{"formula": "Ba2IrO5", "sg": "Pnma", "case": "(001) surface", "xc": "r²SCAN", "E_vac − E_VBM [eV]": 3.37}